DFT results

crystal & system & functional & remark & net atomic charge from Bader analysis of the Si atom about to be kicked [e] & average net atomic charge (Bader) per Si atom bonded to it before the recoil is applied [e] \\
\hline
HF-treated Si(110) (starting termination of one H per top Si, uptake of 4.8 HF per nm²) & recoil ejection of SiF3 from the surface, SiF$_{3}$ with 1 Si-Si bond to the surface given a translational kick straight out along the normal, its Si starting 1.43 Å under the highest atom, in a 1.25 nm² cell at 0 K & DFT-r2SCAN & Bader's method divides the host's own bonds unreliably & 2.15 & 0.75 \\